Computed values

We ran HISS on the (110) surface plane of tetragonal Ni$_{2}$PtCoFe$_{2}$ in No. 99 (t$_{film}$ = 7.3 Å) (remark: doubtful: it includes the strain energy of another functional's geometry) and found that its surface energy is 1.41 J/m2.
We ran PBEsol on the (001) surface plane of monoclinic Y$_{3}$Te$_{2}$S$_{2}$ in No. 12 (t$_{film}$ = 14.4 Å) and found that its surface energy is 0.40 J/m2.
We ran SevenNet-l3i5 (machine-learned potential) on the (11$\bar{2}$0) surface plane of rhombohedral CoFe$_{2}$Mn$_{2}$ in No. 160 (t$_{film}$ = 7.3 Å) and found that its surface energy is 2.40 J/m2.
When the (110) surface plane of tetragonal AlIr$_{2}$W in No. 123 (t$_{film}$ = 8.0 Å) is calculated with r2SCAN+SOC (remark: doubtful: it includes the strain energy of another functional's geometry), the surface energy is 3.03 J/m2.
We ran r2SCAN on the (11$\bar{2}$0) surface plane of rhombohedral GdKS$_{2}$ in No. 166 (t$_{film}$ = 4.0 Å) (remark: doubtful: it includes the strain energy of another functional's geometry) and found that its surface energy is 0.61 J/m2.
When the (11$\bar{2}$0) surface plane of rhombohedral InCdAsS in No. 160 (t$_{film}$ = 8.5 Å) is calculated with HISS (remark: doubtful: it includes the strain energy of another functional's geometry), the surface energy is 0.50 J/m2.
We ran r2SCAN on the (110) surface plane of orthorhombic Ga$_{2}$Ta$_{3}$Zr in No. 42 (t$_{film}$ = 4.5 Å) and found that its surface energy is 2.09 J/m2.
We ran HSE12 on the (110) surface plane of monoclinic In$_{2}$PdSc in No. 12 (t$_{film}$ = 9.0 Å) (remark: doubtful: it includes the strain energy of another functional's geometry) and found that its surface energy is 1.09 J/m2.